| Compound | Case | Theory | Remark | Dopant segregation energy with respect to the film centre (negative if favourable) [eV per N] |
|---|---|---|---|---|
| a free-standing (-111) film of 6 cation layers cut from monoclinic (P21/c) HfO2 | with 2 H2O taken up on each face, doped with 2 N for O and 1 O vacancy per 44 Å² cell, dopants in the outermost cation layer | r²SCAN+rVV10 | this method missed its lab check | -2.179 |